Simulation summary

dissociation of adsorbed NHNH into 2 adsorbed NH on Ir(100) | rev-vdW-DF2 | dTS(N–N) of the breaking bond: 2.04 Å | absolute value of the transition-state imaginary frequency, frozen slab: 401 cm⁻¹ | net charge on the adsorbate at the saddle point (Bader partitioning): -0.79 e | ZPVE correction to the forward barrier height: -0.11 eV